We ran r²SCAN on a (001) slab of monoclinic B<sub>4</sub>IrW<sub>4</sub> (C2/m) and found that its vacuum work function is 4.9 eV.
When a (001) slab of tetragonal Ac<sub>2</sub>S<sub>3</sub> (I-42d) is calculated with HSE06, as a correction to r2SCAN, the HSE06 E<sub>vac</sub> − E<sub>VBM</sub> at the most stable surface is 5.09 eV and the EA (HSE06) is 1.95 eV.
We ran r2SCAN, with the LDA for the positron on trigonal Li<sub>17</sub>N<sub>17</sub>Zr<sub>9</sub> (P3m1) and found that its lifetime of delocalized positrons in the perfect lattice is 183 ps.
When triclinic Ca<sub>12</sub>O<sub>25</sub>Te<sub>4</sub> (P1) is calculated with r²SCAN, the self-trapped hole level depth is 2.68 eV and the self-trapping energy of the hole polaron is 1.34 eV.
When tetragonal Cu<sub>3</sub>S<sub>4</sub>Sn (I-42m) is calculated with r²SCAN, the mean atomic volume is 19 Å³/atom.
When pyrochlore Y2Ge2O7 (Fd-3m) (start: r²SCAN) is calculated with G₀W₀@r2SCAN, the G0W0-corrected r2SCAN minimum direct band gap is 6.10 eV and the offset of the smallest direct gap above the band gap in G0W0 starting from r2SCAN is 0.16 eV.
We ran the study of adsorption in HSE06+D4 (starting from r2SCAN's structures) on the (100) surface of AgFeS2 (Pna21) (slab: large) and found that its adsorption energy E<sub>ads</sub> of NH<sub>3</sub> calculated using HSE06 with the D4 dispersion correction is -1.51 eV.
When trigonal Ag<sub>4</sub>Al<sub>3</sub>Cd (P3m1) is calculated with GGA-PBEsol, the magnetization M is 0.0 Bohr magnetons per atom.
When cubic N<sub>6</sub>ScTa<sub>3</sub> (Ia-3) is calculated with r²SCAN, the magnetization M is 0.0 Bohr magnetons per atom.
We ran r²SCAN on AuTaO2F2 (Cmmm) and found that its ρ is 7.85 g/cm^3, its decomposition energy (negative if stable) is 176 meV per atom and its E<sub>coh</sub> per atom is 5.50 eV per atom.
When ZnIn2Te4 (I-4) is calculated with r2SCAN+rVV10, the shear elastic modulus is 18 GPa and the elastic modulus is 45 GPa.
When CO<sub>2</sub>-V is calculated with r2SCAN+rVV10, the formation energy from the elements is -1.0 eV per atom.
We ran r2SCAN+rVV10 on tetragonal B<sub>6</sub>Ba<sub>2</sub>Ir<sub>6</sub>Na<sub>3</sub> (I4/mmm) and found that its shear elastic modulus is 42 GPa and its elastic modulus is 100 GPa.
When monoclinic B<sub>2</sub>Ni<sub>3</sub>Zn (C2/m) is calculated with r²SCAN, the magnetization M is 0.0 Bohr magnetons per atom.
When orthorhombic Ba<sub>2</sub>F<sub>13</sub>KLiN<sub>3</sub>Th<sub>4</sub> (Cmmm) is calculated with r2SCAN+rVV10, the shear elastic modulus is 51 GPa and the elastic modulus is 130 GPa.
We ran G0W0 with spin-orbit coupling on tetragonal Be<sub>3</sub>Se<sub>4</sub>Zn (I-42m) and found that its calculated bandgap is 4.0 eV.
When monoclinic CdGaLiMgO<sub>4</sub> (P2/m) is calculated with HSE, the calculated minimum direct band gap is 4.06 eV.
We ran r²SCAN on triclinic GdO<sub>16</sub>VZr<sub>6</sub> (P1) and found that its mean atomic volume is 12 Å³/atom.
When tetragonal AuO<sub>2</sub> (P4<sub>2</sub>/mnm) is calculated with HSE, the calculated bandgap is 0.0 eV.
When Li6Hf2TiN6 (P-31m) is calculated with HSE, the calculated minimum direct band gap is 3.15 eV and the calculated E<sub>g</sub>^SOC is 2.39 eV.
When an isolated Cu solute atom in cubic CoFe<sub>7</sub> (Im-3m) is calculated with r²SCAN, the dissolution energy of copper is 0.33 eV, the copper solution energy E<sub>sol</sub> at saturation is 0.33 eV, the ΔV per Cu atom is 1.8 Å^3 and the enthalpy of solution at saturation relative to that from the pure element is 0.00 eV.
We ran r2SCAN+rVV10 on orthorhombic ClGe<sub>3</sub>Sc<sub>2</sub> (Cmcm) and found that its incompressibility is 81 GPa.
When monoclinic AgBa<sub>7</sub>Ca<sub>8</sub>O<sub>16</sub> (Pm) is calculated with r²SCAN, the calculated bandgap is 0.6 eV.
We ran the study of doping limits (r2SCAN+rVV10, against HSE06's band edges) on rhombohedral Ga<sub>2</sub>Se<sub>4</sub>Zr (R3m) and found that its n-type doping limit (E<sub>CBM</sub> − E<sub>F</sub>) is -2.04 eV.
We ran r2SCAN+rVV10 on marcasite-type RuTe<sub>2</sub> (Pnnm) and found that its magnetization M is 0.0 Bohr magnetons per atom.
When rhombohedral Li<sub>2</sub>O<sub>6</sub>TeZr (R3) is calculated with HSE, the calculated bandgap is 4.9 eV. In the lab, Li2O6TeZr (R3) shows a band gap of 4.06 eV.
We ran r²SCAN on orthorhombic O<sub>6</sub>Pa<sub>2</sub>Sn (Cmcm) and found that its mean atomic volume is 15 Å³/atom.
We ran r²SCAN on monoclinic BeNa<sub>2</sub>Se<sub>4</sub>Si (C2/c) and found that its formation energy from the elements is -1.0 eV per atom.
We ran r²SCAN on the point defect V<sub>Ru</sub><sup>0</sup> in cubic H<sub>6</sub>RuSr<sub>2</sub> (Fm-3m) and found that its vacancy-induced change in total magnetic moment is 0.00 μB.
We ran r²SCAN on a (011) slab of triclinic Mg<sub>23</sub>N<sub>16</sub>Sn (P1) and found that its surface energy per unit area is 1.2 J/m2.
When interstitial He in LuIr2Ge2 (P4/nmm) is calculated with r²SCAN, the change in total magnetization of the cell upon insertion of one He atom is 0.00 μB.
We ran r2SCAN+rVV10 on monoclinic Ag<sub>2</sub>CdSe<sub>3</sub>SiTe (Cm) and found that its formation energy from the elements is -0.3 eV per atom.